r2SCAN meta-GGA predicts that the (210) cubic Cs2NaGdI6 surface [Fm-3m] has a specific surface energy of 0.16 J m⁻².

r2SCAN meta-GGA predicts that the (0001) surface of Hf4N3 [R3m] has a specific surface energy of 2.27 J m⁻².

r2SCAN meta-GGA predicts that the (02-21) rhombohedral Hf2Mn3Ir surface [R-3m] has a specific surface energy of 2.19 J m⁻².

r2SCAN meta-GGA gives the (110) surface of Cr4Al [I4/m] (remark: may be polar) a specific surface energy of 2.46 J m⁻².

r2SCAN meta-GGA gives the (11-22) hexagonal Hf3Ta2Ge3 surface [P63/mcm] a specific surface energy of 2.08 J m⁻².

r2SCAN+rVV10 gives the (10-17) rhombohedral Mo3N2 surface [R-3m] a specific surface energy of 3.08 J m⁻².

r2SCAN meta-GGA gives the (001) surface of ZnScGaO4 [Imma] a specific surface energy of 1.27 J m⁻².

r2SCAN meta-GGA predicts that the (02-1) triclinic Ag6Au3Cd2 surface [P-1] has a specific surface energy of 0.86 J m⁻².

r2SCAN meta-GGA predicts that the (110) surface of Ru2TiGe [Fm-3m] has a specific surface energy of 2.42 J m⁻².

r2SCAN+rVV10 gives the (110) tetragonal TaMo2 surface [I4/mmm] a specific surface energy of 3.41 J m⁻².

r2SCAN meta-GGA predicts that the (110) orthorhombic CaPd2Si surface [Pnma] has a specific surface energy of 1.22 J m⁻².

r2SCAN meta-GGA gives the (41-50) surface of Lu3Pt4 [R-3] a specific surface energy of 1.44 J m⁻².

r2SCAN meta-GGA gives the (001) scheelite HfGeO4 surface a specific surface energy of 1.19 J m⁻².

GGA-PBEsol gives the (10-10) surface of kotulskite (PdTe) [P63/mmc] a specific surface energy of 0.57 J m⁻².

r2SCAN meta-GGA predicts that the (101) orthorhombic CaIr2B2 surface [Fddd] has a specific surface energy of 1.81 J m⁻².

GGA-PBEsol predicts that the (001) tetragonal SrRu2As2 surface [I4/mmm] has a specific surface energy of 0.78 J m⁻².

r2SCAN+rVV10 predicts that the (10-11) rhombohedral Mg(CH5N3)6(BH4)2 surface [R-3] has a specific surface energy of 0.20 J m⁻².

r2SCAN meta-GGA gives the (010) orthorhombic K3Au4 surface [Immm] a specific surface energy of 0.16 J m⁻².

r2SCAN meta-GGA gives the (111) orthorhombic Ag2O3 surface [Fdd2] a specific surface energy of 0.85 J m⁻².

r2SCAN meta-GGA predicts that the (131) orthorhombic Fe5Ni surface [Cmmm] has a specific surface energy of 2.42 J m⁻².

r2SCAN+rVV10 gives the (001) tetragonal Cu2CdSnTe4 surface [I-42m] (remark: may be polar) a specific surface energy of 0.90 J m⁻².

DFT-LDA predicts that the (110) cubic CoPt3Si8 surface [Pm-3m] (spin polarization neglected) has a specific surface energy of 1.43 J m⁻².

r2SCAN meta-GGA gives the (001) monoclinic Na5V2N5 surface [C2/m] a specific surface energy of 0.78 J m⁻².

r2SCAN meta-GGA predicts that the (111) cubic Cu6ZrO8 surface [Fm-3m] (remark: may be polar) has a specific surface energy of 0.91 J m⁻².